Simulation summary

With EAM (force field), we obtain for AlW$_{4}$Mo$_{5}$ (#123) a polycrystalline shear modulus in the Voigt-Reuss-Hill approximation of 113.2 GPa, an E$_{VRH}$ of 293.5 GPa, a C11 of 415.0 GPa, a C12 of 164.9 GPa, a C13 of 160.1 GPa and a C33 of 368.1 GPa. With r²SCAN, we obtain for CoTi$_{2}$Te$_{4}$ (#12) a cell volume per atom of 22.4 Å³ per atom. Calculations on ZnSiSbAs (I212121) with HSE06 yield a cell volume per atom of 24.5 Å³ per atom. Calculations on Nb2Ni7 (C2/m) (+1.5% shear strain between [100] and [010]) with PBEsol yield a mean density of states in a window of roughly ±0.2 eV centred on E$_{F}$ of 0.762 states/eV per atom, an E(ε) − E(0) of 0.981 meV atom⁻¹ and a shear stress component of 1.780 GPa. Calculations on Ta$_{5}$Al (#12) (at 3 GPa) with r2SCAN+SOC yield a cell volume per atom of 17.5 Å³ per atom. Calculations on GdAuOSe (P4/nmm) with HSE06 yield a formation energy per atom of -1.92 eV/atom. Calculations on La2Cr2CSi2 (I4/mmm) with PET-OMat-S (machine-learned potential) yield a C44 of 72.72 GPa, a Voigt-Reuss-Hill Poisson ratio ν$_{VRH}$ of 0.161, a v$_{L}$ (polycrystal) of 5.288 km/s, an isotropic aggregate V$_{S}$ of 3.360 km/s and a Debye temperature from elastic constants of 411.3 K. Calculations on AlB2-type NbB2 (P6/mmm) with r²SCAN yield a Debye temperature from elastic constants of 870.0 K. Experimentally, it has a Debye temperature of 720 K (300 K). Calculations on Fe3B (I-42m) (-2.4% biaxial strain in the (100) plane) with r²SCAN yield a mean density of states in a window of roughly ±0.4 eV centred on E$_{F}$ of 0.555 states/eV per atom, a spin polarization near E$_{F}$ of -26.15 % and a maximum atom-resolved spin moment of 2.373 Bohr magnetons. With PET-OMAD-S (machine-learned potential), we obtain for CdHg$_{4}$Te$_{5}$ (#82) a min. optical phonon freq. at Γ (imag. as negative) of 12.54 cm⁻¹. With r²SCAN, we obtain for Hg$_{5}$SnSe$_{5}$Te (#25) a formation energy per atom of -0.18 eV/atom. Calculations on CdMgZn3O5 (P1) with HSE06 yield an a of 4.689 Å, a lattice parameter b of 5.715 Å, a c-axis lattice parameter of 5.720 Å, a calculated density of 5.376 g/cm^3, an average nearest-neighbor distance of 1.998 Å and a min. O–1NN distance of 1.963 Å. Calculations on Sr2NbIrO6 (Fm-3m) with HSE06 yield a cell volume per atom of 12.6 Å³ per atom. Calculations on La$_{4}$PdO$_{7}$ (#12) with HSE06 yield a theoretical smallest direct gap of 2.588 eV. Calculations on CsS$_{3}$F (#160) with PBEsol yield a calculated density of 2.383 g/cm^3, an average nearest-neighbor distance of 2.437 Å, an a of 6.199 Å, a c-axis lattice parameter of 15.58 Å and a ⟨d$_{NN}$⟩ (F site, 3-fold coordination) of 2.352 Å. Calculations on KCO$_{2}$H (#63) (-2% biaxial strain in the (100) plane) with optPBE-vdW (remark: doubtful) yield a direction-averaged hole mass m$_{h}$ (harmonic mean) of 4.977 m_e. With PBEsol, we obtain for Cs$_{2}$Tl$_{3}$I$_{2}$Br$_{3}$ (#12) a CBM effective mass of 0.76 m_e. With r²SCAN, we obtain for LaAgIn$_{5}$ (#123) a cell volume per atom of 25.9 Å³ per atom. Calculations on LaPt3Ge (P4mm) with PBEsol yield a bulk modulus B of 148 GPa. Calculations on PbCdSTe (R3m) (-3% biaxial strain in the (0001) plane) with LAK yield a theoretical bandgap of 0.38 eV. With LAK, we obtain for Ti$_{4}$Rh$_{4}$Sb$_{3}$As (#215) a CBM effective mass of 0.68 m_e. With SevenNet-0 (machine-learned potential), we obtain for Y2AsSb (P4/mmm) a min. optical phonon freq. at Γ (imag. as negative) of 57.16 cm⁻¹. With r²SCAN, we obtain for In$_{8}$N$_{7}$Sb (#115) a polycrystalline shear modulus in the Voigt-Reuss-Hill approximation of 44.35 GPa, an E$_{VRH}$ of 117.8 GPa, a C11 of 185.2 GPa, a C12 of 63.47 GPa, a C13 of 96.59 GPa and a C33 of 144.8 GPa. With HSE06, we obtain for K$_{5}$PdAgO$_{2}$ (#123) (+1% uniaxial strain along [001]) a cell volume per atom of 29.8 Å³ per atom. Calculations on C$_{30}$H$_{36}$Br$_{2}$N$_{2}$O$_{4}$ (#2) (at 1.5 GPa) with r2SCAN+D3(BJ) (remark: doubtful: two programs disagree under rVV10) yield a CBM effective mass of 3.09 m_e. Calculations on CuAl$_{6}$ (#139) (-2.25% biaxial strain in the (001) plane) with SevenNet-0 (machine-learned potential) yield a cell volume per atom of 15.4 Å³ per atom. Calculations on NbCo$_{2}$NiSi$_{5}$ (#156) (+0.5% uniaxial strain along [1-100]) with MS1 yield a mean density of states in a window of roughly ±0.2 eV centred on E$_{F}$ of 0.221 states/eV per atom. Calculations on Ca$_{2}$CoCuO$_{4}$ (#71) (Immm order with 50% unlike pairs) with PBEsol yield a net spin moment of 0.31 μB/atom. With LDA, we obtain for In$_{2}$GaAlP$_{4}$ (#160) a theoretical bandgap of 0.79 eV. In the lab, Al0.25Ga0.25In0.5P (alloy, F-43m) shows a band gap of 2.25 eV (disordered alloy, at direct-indirect crossover composition). Calculations on Pt$_{5}$Al (#123) with PET-OMat-S (machine-learned potential) (remark: without LO-TO splitting) yield a highest Γ-point phonon frequency of 337 cm⁻¹. With Buckingham (force field), we obtain for anatase TiO$_{2}$ (+1.12% shear strain between [001] and [100]) an E(ε) − E(0) of 0.112 meV atom⁻¹ and a shear stress component of 0.283 GPa. With PBEsol+SOC, we obtain for Pt4CoNi5 (P4/mmm) a mean density of states in a window of roughly ±0.2 eV centred on E$_{F}$ of 1.489 states/eV per atom, a maximum atom-resolved spin moment of 1.802 Bohr magnetons and a magnitude of the largest atomic orbital magnetic moment of 0.074 Bohr magnetons.